Simulation summary

PET-OMAD-S (machine-learned potential) predicts that cubic perovskite SrTiO3 (-3% biaxial strain in (111), no Poisson relaxation) has a lowest zone-center optical phonon frequency (negative if imaginary) of 104.8 1/cm.
PET-OMat-S (machine-learned potential) gives ScInN2 (space group P-6m2) a lowest zone-center optical phonon frequency (negative if imaginary) of 136.4 1/cm.
PET-MAD-S 1.6 (machine-learned potential) predicts that WAlN2 (space group P6_3/mmc, no. 194) has a lowest zone-center optical phonon frequency (negative if imaginary) of 87.74 1/cm.
As measured, ZnS (phase not stated) has a refractive index of 2.3 (approximate). As measured, ZnS (wurtzite, P63mc) has a size of the birefringence of 0.004 (single crystal, at 1400 nm). As measured, ZnS (zincblende, F-43m) has an electronic permittivity of 5.07. DFT (PBE) gives 4H-ZnS (space group P6_3mc, no. 186) (initial structure: P63mc, variant 1) a lowest zone-center optical phonon frequency (negative if imaginary) of 53.77 1/cm, an average high-frequency dielectric constant of 5.886, an isotropically averaged refractive index n(λ → ∞) of 2.426 and a birefringence Δn (ne − no) of 0.011.
DFT (PBEsol) predicts that HgZnSeTe (space group R3m, no. 160) has a lowest zone-center optical phonon frequency (negative if imaginary) of 26.42 1/cm.
MEAM (force field) predicts that hcp Cu (space group P6_3/mmc, no. 194) (+1% isotropic strain within the (11-20) plane) has a lowest zone-center optical phonon frequency (negative if imaginary) of 103.8 1/cm.
PBE+D3(BJ) gives Sb2Te3 (space group R-3m, no. 166) (P = 6 GPa) a lowest zone-center optical phonon frequency (negative if imaginary) of 65.01 1/cm.
DFT-LDA gives SbTaC2 (space group R3m, no. 160) a lowest zone-center optical phonon frequency (negative if imaginary) of 72.65 1/cm.
SCAN gives Pb3SnSeTe3 (space group P4/mmm, no. 123) a lowest zone-center optical phonon frequency (negative if imaginary) of -48.42 1/cm.
DFT (PBE) predicts that WC-type MoC (-0.5% axial strain in the [0001] direction) has a lowest zone-center optical phonon frequency (negative if imaginary) of 526.8 1/cm.
MACE-MPA-0 (machine-learned potential) gives Co3FeSi4 (space group R3) a lowest zone-center optical phonon frequency (negative if imaginary) of 160.1 1/cm.
DFT (PBE) predicts that Cs2AgGaCl6 (space group P-3m1, no. 164) (+2.4% [0001] uniaxial strain, lateral dimensions fixed) has a lowest zone-center optical phonon frequency (negative if imaginary) of 30.08 1/cm.
MACE-MPA-0 (machine-learned potential) gives Sr2ZrRuO6 (space group P4/mmm, no. 123) (remark: not the ground state) a lowest zone-center optical phonon frequency (negative if imaginary) of -79.23 1/cm.
PET-OMat-S+D3(BJ) (machine-learned potential) gives monoclinic As2Te3 a lowest zone-center optical phonon frequency (negative if imaginary) of 47.85 1/cm.
DFT (r2SCAN) gives CdSbS2Br (space group C2/m) (+3% uniaxial strain along [100]) a lowest zone-center optical phonon frequency (negative if imaginary) of 32.61 1/cm, an average high-frequency dielectric constant of 7.109 and an isotropically averaged refractive index n(λ → ∞) of 2.666.
PET-OMat-S (machine-learned potential) gives FeCuSi2 (space group Pmn21) (remark: doubtful: it relaxed to a cell whose proportions differ from the given one's by over 8%) a lowest zone-center optical phonon frequency (negative if imaginary) of 126.2 1/cm.
DFT (r2SCAN) predicts that trigonal BaSi2 (space group P-3m1, no. 164) (-1.5% isotropic strain within the (0001) plane) has a lowest zone-center optical phonon frequency (negative if imaginary) of 139.3 1/cm.
DFT (PBEsol) predicts that rutile SnO2 (space group P4_2/mnm, no. 136) (+1.6% [001] uniaxial strain, lateral dimensions fixed) has a lowest zone-center optical phonon frequency (negative if imaginary) of 115.5 1/cm.
DFT (PBE) gives cubic pyrochlore Ca2Ta2O7 a lowest zone-center optical phonon frequency (negative if imaginary) of 50.82 1/cm, an average high-frequency dielectric constant of 4.901, an isotropically averaged refractive index n(λ → ∞) of 2.214 and a birefringence Δn (ne − no) of 0.000.
PET-OMAD-S (machine-learned potential) predicts that GaN (+2.4% [1-100] uniaxial strain, lateral dimensions fixed) has a lowest zone-center optical phonon frequency (negative if imaginary) of 132.4 1/cm.
PBEsol+D4 predicts that hexagonal Na3Bi (space group P6_3/mmc, no. 194) has a lowest zone-center optical phonon frequency (negative if imaginary) of 33.26 1/cm.
PET-OMAD-S (machine-learned potential) gives GaAs (-3% axial strain in the [111] direction) a lowest zone-center optical phonon frequency (negative if imaginary) of 258.8 1/cm.
DFT (PBEsol) predicts that a free-standing 2D crystal of WMoTe4 has a lowest zone-center optical phonon frequency (negative if imaginary) of 74.36 1/cm.
PET-OMat-S (machine-learned potential) gives TiWCu2 (space group P4/mmm, no. 123) a lowest zone-center optical phonon frequency (negative if imaginary) of 118.2 1/cm.